With SCAN, we obtain for neutral interstitial Mg (Mgᵢ) in tetragonal MgAg₅Zn (space group P4/mmm) (pure-element reservoirs, 28-atom supercell) (remark: doubtful: it includes the strain energy of another functional's geometry) a formation enthalpy of -1.00 eV.
Calculations on a neutral Mg vacancy defect (VMg) in trigonal MgCdZnSe₃ (space group P3m1) (pure-element reservoirs, 54-atom supercell) with PET-OMat-S (machine-learned potential) yield a formation enthalpy of 3.91 eV.
Calculations on a neutral Ti vacancy in Ba3Ti2MoO9 (space group P-3m1) (30-atom cell, from the pure elements) with r2SCAN-L (remark: doubtful: it includes the strain energy of another functional's geometry) yield a formation enthalpy of 5.98 eV.
With PET-OMAD-S (machine-learned potential), we obtain for a neutral C vacancy defect (VC) (site 1 of 2) in hexagonal Hf₄C₃S (space group P6₃/mmc) (pure-element reservoirs, 48-atom supercell) a formation enthalpy of 1.67 eV.